DFT results

| crystal | symmetry | method | ΔHf [eV atom⁻¹] |
|---|---|---|---|
| Rb6AlP3 | P21/m | r2SCAN+rVV10 | -0.52 |